DFT results

formula & space group & system & functional & result & experiment \\
\hline
BaAu2Sn2 & P4/nmm & (100) surface, 4.8 Å film & vdW-DF3-opt2 & electron work function 3.61 eV & - \\
HfPd$_6$Ag & P4/mmm, No. 123 & - & r2SCAN+SOC & near-Fermi-level density of states (DOS, window half-width ≈ 0.4 eV) 0.739 states/eV per atom & - \\
GeBi2Te4 & R-3m & P substituting for Bi, 1 in 8 & optB88-vdW & calculated largest gap near E$_F$ 0.514 eV; calculated electronic gap between occupied and empty levels 0.514 eV & undoped GeBi2Te4 (R-3m): band gap 0.23 eV \\
Rh$_2$ZnSn$_4$ & R$\bar{3}$m, No. 166 & - & r2SCAN-L & near-Fermi-level density of states (DOS, window half-width ≈ 0.2 eV) 0.415 states/eV per atom & - \\
ThBi & Imma, No. 74 & Sb$_\text{Bi}$ defect (next to 4 Bi and 8 Th), 1-in-16 replacement & DFT (r2SCAN) & near-Fermi-level density of states (DOS, window half-width ≈ 0.4 eV) 0.922 states/eV per atom & - \\
YNiSiN & P4/nmm, No. 129 & (100)-oriented surface, 9.0 Å thick film & r2SCAN+rVV10 & calculated band gap 0.00 eV & - \\
HfTa3WC5 & I4mm & (110) surface, 8.9 Å film & r2SCAN+SOC & near-Fermi-level density of states (DOS, window half-width ≈ 0.2 eV) 0.318 states/eV per atom & - \\
FeCo$_2$Al$_3$ & P4/mmm, No. 123 & (110)-oriented surface, 4.0 Å thick film & PET-OMat-S (machine-learned potential) & surface formation energy 1.98 J/m2 & - \\